First-principles data

detailed balance with unit sticking on rev-vdW-DF2 gives adsorbed TaCl5 on Si-terminated TaSi2(10-12) (remark: this method missed its lab check on binding energies) a log10 k_des (s⁻¹) at 200 °C of -0.1, a log10 k_des (s⁻¹) at 300 °C of 3.1 and a log10 k_des (s⁻¹) at 400 °C of 5.3.
detailed balance with unit sticking on RPBE//rev-vdW-DF2 gives CO adsorbed on N/Ti-terminated TiN(100) (remark: the same calculation in rev-vdW-DF2 missed its lab check on binding energies) a log10 k_des (s⁻¹) at 200 °C of 10.8, a log10 k_des (s⁻¹) at 300 °C of 11.5 and a log10 k_des (s⁻¹) at 400 °C of 12.0.
detailed balance with unit sticking on rev-vdW-DF2 gives Al(iPr-amd)I2 adsorbed on Al-terminated θ-CuAl2(001) (iPr-amd: N,N'-diisopropylacetamidinate) (remark: this method missed its lab check on binding energies; some starts fell apart, so it may be short-lived) a log10 k_des (s⁻¹) at 200 °C of 7.1, a log10 k_des (s⁻¹) at 300 °C of 9.6 and a log10 k_des (s⁻¹) at 400 °C of 11.3.
detailed balance with unit sticking on optB88-vdW//rev-vdW-DF2 gives SiBr3Cl adsorbed on the Si-terminated C54 TiSi2(111) surface (remark: the same calculation in rev-vdW-DF2 missed its lab check on binding energies) a log10 k_des (s⁻¹) at 200 °C of 11.3, a log10 k_des (s⁻¹) at 300 °C of 12.2 and a log10 k_des (s⁻¹) at 400 °C of 12.8.
detailed balance with unit sticking on rev-vdW-DF2 gives adsorbed Al(CH3)ClI on Al-terminated Al3Ti(110) (remark: this method missed its lab check on binding energies; some starts fell apart, so it may be short-lived) a log10 k_des (s⁻¹) at 200 °C of -2.0, a log10 k_des (s⁻¹) at 300 °C of 1.4 and a log10 k_des (s⁻¹) at 400 °C of 3.7.
detailed balance with unit sticking on RPBE//rev-vdW-DF2 predicts that the C(CO)CHCHCHCH ring adsorbed on Rh(211) (remark: the same calculation in rev-vdW-DF2 missed its lab check on binding energies) has a log10 k_des (s⁻¹) at 200 °C of -1.8, a log10 k_des (s⁻¹) at 300 °C of 1.9 and a log10 k_des (s⁻¹) at 400 °C of 4.4.
detailed balance with unit sticking on rev-vdW-DF2 predicts that the ZnI2/Cu(111) adsorption system (remark: this method missed its lab check on binding energies; an adsorbate has partly split; close to its periodic image, so may depend on the cell's size; some starts fell apart, so it may be short-lived) has a log10 k_des (s⁻¹) at 200 °C of -4.0, a log10 k_des (s⁻¹) at 300 °C of -0.6 and a log10 k_des (s⁻¹) at 400 °C of 1.7.
detailed balance with unit sticking on r2SCAN+rVV10//rev-vdW-DF2 predicts that Al(CH3)3 on the Al/Co-terminated (110) surface of CoAl (remark: the same calculation in rev-vdW-DF2 missed its lab check on binding energies; some starts fell apart, so it may be short-lived; the slab's lower magnetic state isn't used) has a log10 k_des (s⁻¹) at 200 °C of 1.2, a log10 k_des (s⁻¹) at 300 °C of 4.2 and a log10 k_des (s⁻¹) at 400 °C of 6.3.
detailed balance with unit sticking on rev-vdW-DF2 predicts that adsorbed CH3 on the Ni-terminated (100) surface of δ-Ni2Si (axis convention b < a < c) (remark: this method missed its lab check on binding energies) has a log10 k_des (s⁻¹) at 200 °C of -5.4, a log10 k_des (s⁻¹) at 300 °C of -1.6 and a log10 k_des (s⁻¹) at 400 °C of 1.1.
detailed balance with unit sticking on r2SCAN+rVV10//rev-vdW-DF2 gives IrI3* on Si-terminated IrSi(011) (setting with b < a < c) (remark: the same calculation in rev-vdW-DF2 missed its lab check on binding energies) a log10 k_des (s⁻¹) at 200 °C of -40.4, a log10 k_des (s⁻¹) at 300 °C of -30.1 and a log10 k_des (s⁻¹) at 400 °C of -22.9.
detailed balance with unit sticking on optB88-vdW//rev-vdW-DF2 predicts that Mo(N(CH3)2)4 adsorbed on Mo(321) (remark: the same calculation in rev-vdW-DF2 missed its lab check on binding energies; some starts fell apart, so it may be short-lived) has a log10 k_des (s⁻¹) at 200 °C of -23.2, a log10 k_des (s⁻¹) at 300 °C of -15.3 and a log10 k_des (s⁻¹) at 400 °C of -9.8.
detailed balance with unit sticking on optB88-vdW//rev-vdW-DF2 predicts that the Si-terminated TiSi(210) slab with TiI3 adsorbed (bulk axes b < c < a) (remark: the same calculation in rev-vdW-DF2 missed its lab check on binding energies) has a log10 k_des (s⁻¹) at 200 °C of -20.4, a log10 k_des (s⁻¹) at 300 °C of -13.7 and a log10 k_des (s⁻¹) at 400 °C of -9.0.
detailed balance with unit sticking on RPBE//rev-vdW-DF2 gives MoI3 on β-Mo2N(001) with both Mo and N atoms in the terminating layer (remark: the same calculation in rev-vdW-DF2 missed its lab check on binding energies; some starts fell apart, so it may be short-lived) a log10 k_des (s⁻¹) at 200 °C of -16.5, a log10 k_des (s⁻¹) at 300 °C of -10.5 and a log10 k_des (s⁻¹) at 400 °C of -6.4.
detailed balance with unit sticking on optB88-vdW//rev-vdW-DF2 predicts that CH3NC(CH3)NCH2 on the Co/Si-terminated (100) surface of CoSi (remark: the same calculation in rev-vdW-DF2 missed its lab check on binding energies) has a log10 k_des (s⁻¹) at 200 °C of -13.1, a log10 k_des (s⁻¹) at 300 °C of -7.4 and a log10 k_des (s⁻¹) at 400 °C of -3.5.
detailed balance with unit sticking on optB88-vdW//rev-vdW-DF2 predicts that CpH on Pt(111) (remark: the same calculation in rev-vdW-DF2 missed its lab check on binding energies) has a log10 k_des (s⁻¹) at 200 °C of -4.6, a log10 k_des (s⁻¹) at 300 °C of -0.6 and a log10 k_des (s⁻¹) at 400 °C of 2.3.
detailed balance with unit sticking on optB88-vdW//rev-vdW-DF2 gives TiI3 on Al-terminated gamma-TiAl(110) (remark: the same calculation in rev-vdW-DF2 missed its lab check on binding energies) a log10 k_des (s⁻¹) at 200 °C of -13.5, a log10 k_des (s⁻¹) at 300 °C of -8.1 and a log10 k_des (s⁻¹) at 400 °C of -4.3.
detailed balance with unit sticking on optB88-vdW//rev-vdW-DF2 gives the RuO3/Ru(10-11) adsorption system (remark: the same calculation in rev-vdW-DF2 missed its lab check on binding energies) a log10 k_des (s⁻¹) at 200 °C of -40.0, a log10 k_des (s⁻¹) at 300 °C of -29.8 and a log10 k_des (s⁻¹) at 400 °C of -22.7.
detailed balance with unit sticking on r2SCAN+rVV10//rev-vdW-DF2 gives adsorbed SiI2 on Si-terminated NbSi2(10-12) (remark: the same calculation in rev-vdW-DF2 missed its lab check on binding energies; the surface itself rearranges; some starts fell apart, so it may be short-lived) a log10 k_des (s⁻¹) at 200 °C of -12.3, a log10 k_des (s⁻¹) at 300 °C of -7.2 and a log10 k_des (s⁻¹) at 400 °C of -3.6.
detailed balance with unit sticking on optB88-vdW//rev-vdW-DF2 predicts that Mo(N(CH3)2)4 adsorbed on Mo/Si-terminated tetragonal MoSi2(110) (remark: the same calculation in rev-vdW-DF2 missed its lab check on binding energies) has a log10 k_des (s⁻¹) at 200 °C of -18.9, a log10 k_des (s⁻¹) at 300 °C of -11.4 and a log10 k_des (s⁻¹) at 400 °C of -6.2.
detailed balance with unit sticking on r2SCAN+rVV10//rev-vdW-DF2 gives adsorbed C2H4 on Si-terminated CoSi2(111) (remark: the same calculation in rev-vdW-DF2 missed its lab check on binding energies) a log10 k_des (s⁻¹) at 200 °C of 5.9, a log10 k_des (s⁻¹) at 300 °C of 7.8 and a log10 k_des (s⁻¹) at 400 °C of 9.1.
detailed balance with unit sticking on optB88-vdW//rev-vdW-DF2 predicts that CH3CH2CH3 adsorbed on Ir(111) (remark: the same calculation in rev-vdW-DF2 missed its lab check on binding energies) has a log10 k_des (s⁻¹) at 200 °C of 10.4, a log10 k_des (s⁻¹) at 300 °C of 11.2 and a log10 k_des (s⁻¹) at 400 °C of 11.7.
detailed balance with unit sticking on optB88-vdW//rev-vdW-DF2 gives CH3CHCH2 adsorbed on Hf/N-terminated HfN(100) (remark: the same calculation in rev-vdW-DF2 missed its lab check on binding energies; the program warned about an electronic state) a log10 k_des (s⁻¹) at 200 °C of 5.4, a log10 k_des (s⁻¹) at 300 °C of 7.4 and a log10 k_des (s⁻¹) at 400 °C of 8.9.
detailed balance with unit sticking on r2SCAN+rVV10//rev-vdW-DF2 gives Al(CH3CH(CH2)CH3)Cl2 adsorbate on RhAl(110) with mixed Al/Rh termination (remark: the same calculation in rev-vdW-DF2 missed its lab check on binding energies) a log10 k_des (s⁻¹) at 200 °C of -5.5, a log10 k_des (s⁻¹) at 300 °C of -1.5 and a log10 k_des (s⁻¹) at 400 °C of 1.4.
detailed balance with unit sticking on r2SCAN+rVV10//rev-vdW-DF2 predicts that CH3C(O)CHCCH2* on Si-terminated PtSi(011) (setting with b < a < c) (remark: the same calculation in rev-vdW-DF2 missed its lab check on binding energies) has a log10 k_des (s⁻¹) at 200 °C of -19.2, a log10 k_des (s⁻¹) at 300 °C of -12.4 and a log10 k_des (s⁻¹) at 400 °C of -7.6.